Simulation summary

compound & symmetry & case & method & calculated E$_g$^dir [eV] \\
\hline
TlSbF6 & R-3m & +1.5% shear strain between [1-100] and [11-20] & r2SCAN & 5.280 \\